First-principles data

formula & space group & case & functional & length of the most stretched Ga–O bond at 14.9% shear strain [Å] & length of the most stretched Ga–O bond at 15.8% shear strain [Å] & length of the most stretched Ga–O bond at 17.5% shear strain [Å] & length of the most stretched Ga–O bond at 21% shear strain [Å] & length of the most stretched Ga–O bond at 24.5% shear strain [Å] & length of the most stretched Ga–O bond at 28% shear strain [Å] \\
\hline
gallium(III) oxide & R$\bar{3}$c, #167 & α-Al2O3 structure type, shear plane (0001), shear direction [1$\bar{1}$00], other σ$_{ij}$ = 0 & DFT-r2SCAN & 2.360 & 2.386 & 2.442 & 2.564 & 2.692 & 2.826 \\